Calculated properties

LuTaO4 [P-4m2], at 5 GPa by DFT-PBEsol -> ΔV/V -2.418 %
tetragonal NaLi₂CuTiSe₄ [P4̄2m, no. 111], under 2 GPa pressure by DFT-PBE -> ΔV/V -6.380 %
hexagonal manganese iron tin germanide Mn₃Fe₃SnGe [P6̄m2, no. 187], under 5 GPa pressure by DFT-PBEsol -> ΔV/V -2.582 %
tetragonal cerium titanium gallium antimonide CeTi₂Ga₂Sb [P4mm, no. 99], under 0.5 GPa pressure by DFT-PBE -> ΔV/V -0.788 %